Calculated properties

Within r2SCAN+rVV10, the (-111) surface of Sn2Se3S [P-1] (ending in Se over S) is found to have a tensile surface stress τ averaged over in-plane directions of 0.5 N/m.

Within r²SCAN, Zr2VMo3 (10-11) [No. 166] (terminated by half a plane of Mo over Zr) is found to have a tensile surface stress τ averaged over in-plane directions of 2.2 N/m.

The (100) surface of La3Ni4Ge4 [Immm] (ending in La3Ni4Ge4 over La3Ni4Ge4) was studied in r²SCAN, where its tensile surface stress τ averaged over in-plane directions equals 1.1 N/m.

Within r²SCAN, thallium mononitrate-III (010) (terminated by half a plane of Tl over O, N2O4, O, 2 Tl and O) is found to have a tensile surface stress τ averaged over in-plane directions of 0.4 N/m.

The (001) surface of AuSn2 [Pbca] (ending in Sn over Au) was studied in r²SCAN, where its tensile surface stress τ averaged over in-plane directions equals 0.1 N/m.

Within r²SCAN, Zn5SeS4 (1110) [No. 119] (terminated by Zn5SeS4 over Zn5SeS4) is found to have a tensile surface stress τ averaged over in-plane directions of 0.2 N/m.

HfGeS (001) [No. 129] (terminated by S over Hf) was studied in r²SCAN, where its tensile surface stress τ averaged over in-plane directions equals 3.6 N/m.

Within r²SCAN, Ti2ON (110) [No. 123] (terminated by Ti2ON over Ti2ON) is found to have a tensile surface stress τ averaged over in-plane directions of 5.2 N/m.